Computed values

Task: estimate the DFT (LDA) result for CaMn3Te4 (P-3m1) (remark: not the ground state).
Answer: net moment 1.55 μB/atom

Task: estimate the DFT-PBEsol result for ScBi2FeO6 (R3) (+3% biaxial strain in the (0001) plane).
Answer: net moment 0.50 μB/atom

Q: What does PW91 give for MnFePt₆ (Fm-3m)?
A: The net moment is 1.08 μB/atom.

Task: estimate the PBE+U result for NiTlOF₃ (P2₁).
Answer: net moment 0.00 μB/atom

Task: estimate the DFT-PBEsol result for MnFe₆Pt (P4/mmm) (under uniaxial strain of -0.5% in the [110] direction).
Answer: net moment 2.15 μB/atom

Q: What does DFT (LDA) give for KCr₃O₈ (C2/m) (under uniaxial strain of +2% in the [001] direction)?
A: The net moment is 0.25 μB/atom.

Q: What does SCAN give for Li₂GdIn (Fm-3m)?
A: The net moment is 1.79 μB/atom.

Task: estimate the DFT-r2SCAN result for Cs₂In₂Fe₂O₇ (P-31m).
Answer: net moment 0.00 μB/atom